zinc-blende AlP (F-43m), O on P's site, charge -1, O relaxed off the site | HSE06 (partly with r2SCAN force constants) + T-matrix (remark: not checked against measurements; the defect's scattering is probably a little low; a charged defect's resonance can depend on the cell's size) | first (lowest) phonon-scattering resonance frequency, from phase shifts, whether sharp or broad 6.4 THz
GaAs, H on the As site, neutral, H relaxed off-center, resembling a vacancy-interstitial pair | r2SCAN + T-matrix (remark: not checked against measurements; rough, as an atom is too loosely held to be harmonic) | first (lowest) phonon-scattering resonance frequency, from phase shifts, whether sharp or broad 1.4 THz